{"compound": "Ti2ZrCN2", "space_group": "I4mm", "system": "S-on-N substitution (S_N) (next to 2 Ti and 4 Zr), 1/10 substitution", "method": "LDA", "density of states within about 0.4 eV of the Fermi energy [states/eV per atom]": 0.332}
{"compound": "B1 rubidium fluoride", "system": "(001)-oriented surface, d_slab = 17.2 Å", "method": "PBE", "calculated minimum direct band gap [eV]": 4.883, "measured": "bulk RbF (cubic NaCl, Fm-3m): band gap = 10.0 eV"}